Crystal, Space group, Case, Functional, Remark, a_iso(¹¹⁹Sn) [MHz], Anisotropic part (A∥ − a)/2 of the ¹¹⁹Sn hyperfine interaction [MHz]
rutile SnO2, P42/mnm, "Nb on Sn's site next to Zn on Sn's site, charge +1, spin 1, about C1 symmetry, nucleus: Sn with 6 O at 2.03 to 2.08 Å, 4.7 Å from the atom with the most spin", r2SCAN on HSE06 geometries, the isotropic part lacks core polarization, 21.9, 0.17